First-principles data

Q: What does DFT-r2SCAN give for K2CaSnO4 (P2/m) (gap: HSE06, wavelength: 589, thickness: 500)?
A: The computed Kane energy EP of the lowest direct interband transition is 0.70 eV.

Q: What does r²SCAN+D4 give for I₅Te₈Y₇ (Cm) (gap: HSE06, wavelength: 589, thickness: 500)?
A: The computed Kane energy EP of the lowest direct interband transition is 0.28 eV.